Computed values

| Formula | System | Functional | Remark | Result |
|---|---|---|---|---|
| elementary step COH* + * → CO* + H* on Ru(0001) | - | rev-vdW-DF2 | not checked against measurements | surface reaction energy ΔE, each adsorbate in its own cell -0.74 eV |
| Re(0001) with 8.6 F per nm² on its terrace | etch step *ReF3 + *F → ReF4(g) (the Re is an adatom, and takes F from the terrace), 1.05 nm² cell | RPBE//r²SCAN+rVV10 | not checked against measurements; the open-shell product is less sure | E_rxn to the isolated products 1.91 eV; energy to desorb the gaseous product 2.28 eV |